Simulation summary

Formula; Space group; Method; Result
LiNiPaS3; P21/m; r2SCAN; "nearest neighbours (Ni–S) 2.23 Å; nearest neighbours (Li–S) 2.51 Å; nearest neighbours (Pa–S) 2.71 Å"
ErRh2B2C; I4/mmm; r2SCAN; "nearest neighbours (B–C) 1.49 Å; nearest neighbours (Rh–B) 2.17 Å; nearest neighbours (Er–C) 2.65 Å"